wurtzite InN, substitutional chlorine impurity at the nitrogen site, chemical potentials referenced to the elemental phases by rev-vdW-DF2 with HSE06 band edges (remark: an unsure finite-size correction; not converged with the cell's size; not checked against measurements) => formation energy (E_F = E_g/2) -2.20 eV, lowest-formation-energy charge state at midgap 2 e
HfNCl* → HfN* + Cl* on the Hf/N-terminated HfN(100) surface by optB88-vdW//rev-vdW-DF2 (remark: the same calculation in rev-vdW-DF2 missed its lab check; the program warned about an electronic state) => activation energy (E_a) relative to the adsorbed reactant state 0.63 eV
β-Si₃N₄(0001) (NH₂: 6.0 nm⁻², NH: 6.0 nm⁻²), etch step (*N)2(*NH)SiF + HF(g) → (*N)2SiF2···*NH2 (HF adding across the Si-N back bond (to *NH); biaxially strained by -2%), in-plane cell area of 1.44 nm² by r2SCAN+rVV10 => Si-F distance at the transition state (a bond that the reaction forms) 2.28 Å, N-H distance at the transition state (a bond that the reaction forms) 1.04 Å, scissile F–H bond length in the transition structure 1.56 Å, transition-state imaginary frequency ν‡ (lower limit) 258 cm⁻¹
ScF₃(100) slab at its fivefold-coordinated site, reaction Sc(PMe3)2* + 3 F* → Sc vacancy + ScF3(PMe3)2(g) at a top Sc atom (originally bonded to 5 F), cell area 1.62 nm² by rev-vdW-DF2//r2SCAN+rVV10 (remark: not checked against measurements; a state may be metastable; includes a rearrangement of the surface; the vacancy's form may be peculiar to r2SCAN+rVV10) => energy required for desorption of the etch product 3.56 eV
amorphous In-Ga-Zn oxide (In:Ga:Zn = 1:1:2), O atom (bonded to 1 In and 3 Zn; 3.82 Å from the defect) at interstitial H (charge -1; as H on metal; nearest metals In at 1.8 Å, In at 2.0 Å, In at 2.9 Å, Zn at 3.0 Å and Zn at 3.0 Å) by LAK on r2SCAN geometries (remark: such values missed their lab check; a learned potential made the glass; usually not the lowest form at this charge; includes a lasting rearrangement of the glass) => ¹⁷O QCC (C_Q) -3.78 MHz
gas-phase dissociation TiCp(NMe2)3 → TiCp(NMe2)2 + NMe2 by r2SCAN-D4//ωB97X-D3(BJ) (remark: not checked against measurements) => BDE(0 K) 2.76 eV
IrF₃ + H⁺ + 2e⁻ channel in the electron ionization of gas-phase IrHF₃ by B2GP-PLYP-D3(BJ)//ωB97X-D3(BJ) (remark: not checked against measurements) => thermochemical reaction threshold ΔE(0 K) 16.03 eV
gas-phase electron-impact dissociative ionization e + GeF₂I₂ → GeFI₂⁺ + F + 2e by CCSD(T)//ωB97X-D3(BJ) (remark: not checked against measurements) => thermochemical reaction threshold ΔE(0 K) 13.06 eV
reaction Cu(acac)2(g) + 7/2 [AlH(CH3)2]2(g) → CuAl(s) + Al(acac)(CH3)2(g) + AlH2(acac)(g) + 4 Al(CH3)3(g) + 5/2 H2(g), acac: acetylacetonate by RPBE//rev-vdW-DF2 (remark: this method missed its lab check, putting depositions too far uphill) => ΔE_rxn (electronic) -2.39 eV, ΔG at 200 °C with each gas at 1 bar -5.38 eV, ΔG at 300 °C with each gas at 1 bar -5.94 eV, ΔG at 400 °C with each gas at 1 bar -6.51 eV
4H-SiC, substitutional yttrium impurity at the carbon site, 4H phase, k site of the C sublattice, net charge +3, off-center relaxation of Y to a vacancy–interstitial-type geometry, N_def = 1 x 10^20 cm^-3, no phonon scattering by free electrons or holes by r2SCAN + T-matrix and Boltzmann transport (remark: this method missed its lab check on dopants that give free carriers; the defect's scattering is probably a little low) => average inverse phonon lifetime due to defects at 2 THz 1.4 ns⁻¹, average inverse phonon lifetime due to defects at 3 THz 17 ns⁻¹, average inverse phonon lifetime due to defects at 4 THz 380 ns⁻¹, average inverse phonon lifetime due to defects at 6 THz 220 ns⁻¹, average inverse phonon lifetime due to defects at 8 THz 250 ns⁻¹, average inverse phonon lifetime due to defects at 12 THz 250 ns⁻¹
monoclinic ZrO2 (P21/c), Hg on Zr's site, net spin 1 μB at charge -3 and 0 μB at charge -4 by r²SCAN (remark: one charge is never the lowest (negative U); it has rearranged away from the named sites) => mass-weighted atomic displacement between the relaxed -3 and -4 charge states 6.33 amu^½ Å, maximum displacement of any atom between the q = -3 and q = -4 geometries 0.41 Å
gas-phase reaction Hf(CH3O)(MeCp)2(CH3) + HOSiH2OSiH2OH → Hf(OSiH2OSiH2OH)(CH3O)(MeCp)2 + CH4, second reactant: a molecular model of a pair of neighbouring silanols; surface modeled: silica by r2SCAN-D4//ωB97X-D3(BJ) (remark: not checked against measurements; a proton relay through the neighboring OH wasn't searched, and can be far lower) => H(TS) − H(separated reactants) at 298 K on the singlet (S = 0) surface -5.0 kJ/mol
F on O's site in amorphous In-Ga-Zn oxide (In:Ga:Zn = 1:2:1), at an O site originally bonded to Ga at 1.84 Å, Zn at 1.92 Å, In at 2.10 Å by HISS (remark: a learned potential made the glass; not checked against measurements; one site in one model) => transition level (-/+) below E_c -0.21 eV
SiH₃(NiPr₂)/fluorinated α-Al₂O₃(0001) (15.3 bridging F nm⁻²), coverage 0.73 × 10¹⁴ cm⁻², molecular state by r2SCAN+rVV10 (remark: not checked against measurements) => adsorption energy (negative if bound) -0.45 eV
amorphous mixed oxide of indium, gallium and zinc in the atomic proportions 1:4:1, O atom (bonded to 3 Ga at 1.84 to 2.04 Å), pristine structure from quench run 1 by r²SCAN (remark: such values missed their lab check; a learned potential made the glass) => ¹⁷O QCC (C_Q) 6.45 MHz, EFG asymmetry parameter η 0.71
uncovered (0001) face of ruthenium, O atom (bonded to C, and to Ru of the surface; accepting an H bond from O) of intact adsorbed hexafluoroacetylacetone (enol), 0.99 nm⁻² coverage by r2SCAN on r2SCAN+rVV10 geometries => Bader charge on O in the ground state -1.08 e, O Bader charge (core-hole state, incl. hole charge) -0.71 e, Bader electrons gained by the adsorbate upon core-hole creation (overestimates the charge transfer) 0.71
unpassivated Rh(111) surface, reaction SiH3* → SiH2* + H* (further dissociation; following SiH4 → SiH3* + H*; the grafted Si is bonded to three Rh of the surface), surface supercell of 0.99 nm² by r2SCAN+rVV10 (remark: not checked against measurements; a ligand had already left the adsorbed group, unlike in the equation; r2SCAN+rVV10's magnetism here may be an artefact; the starting fragment isn't quite the equation's) => E_rxn 0.19 eV, reaction energy into the product at the optimal site identified 0.03 eV
Hf(NMe2)4 adsorbed on bare β-Ga2O3(010), coverage 0.73 × 10¹⁴ cm⁻², molecular state by rev-vdW-DF2//r2SCAN+rVV10 (remark: not checked against measurements; partly dissociated, with a bond stretched by over 18%; the surface is metastable, as it has a lower form; a bond of the surface opens) => adsorption energy (negative if bound) -4.76 eV
near-interface Ge vacancy in SiO₂/Si₀.₇₅Ge₀.₂₅(001) (Si₀.₇₅Ge₀.₂₅ pseudomorphic to Si), depth in Si₀.₇₅Ge₀.₂₅ = 6.3 Å relative to interface 1, first-shell neighbours 1×Ge, 3×Si by HISS (remark: one site in one model; a nearby site is lower; a lower state of another sort isn't counted; not converged with the cell's size; the same calculation in HSE06 missed its lab check) => effective correlation energy U_eff at charge state -1 0.62 eV
NbO₂Cl → NbOCl + O (gas phase) by ωB97M-V//ωB97X-D3(BJ) (remark: not checked against measurements) => BDE(0 K) 6.60 eV
H₂O/F-covered AlN(0001), 3 F per 4 top Al, coverage 1.00 × 10¹⁴ cm⁻², molecular state by ωB97M-V//r2SCAN+rVV10 (remark: not checked against measurements; the slab has an unscreened polarization field; a bond of the surface opens) => adsorption energy (negative if bound) -2.19 eV
a-Ta₂O₅ with a surface OH coverage of 4.7 per nm², bis(ethylcyclopentadienyl)ruthenium adsorbed on a full inhibitor layer of ethanol (bound by EtOH + OH* → C2H5O* + H2O; 4.7 per nm²), supercell area of 1.27 nm² by transition-state theory on rev-vdW-DF2//r2SCAN+rVV10 (remark: not checked against measurements; one patch of a glass that a learned potential made; the slab has a lower form; with estimated vibrations) => log10[k_des,mol (s⁻¹)] at 150 °C 12.9
O-for-P substitution in suspended monolayer black phosphorus by dielectric-dependent range-separated hybrid r2SCAN => q at E_F = E_VBM + E_g/2 0.00 e, most positive stable charge state 1 e, lowest stable charge state -1 e
α-quartz SiO₂, substitutional phosphorus impurity at the silicon site, net magnetization 1 μB (q = 0), 0 μB (q = -1), metastable geometry for q = 0 by HISS (remark: one charge is never the lowest (negative U)) => mass-weighted atomic displacement between the relaxed 0 and -1 charge states 8.23 amu^½ Å, maximum displacement of any atom between the q = 0 and q = -1 geometries 1.29 Å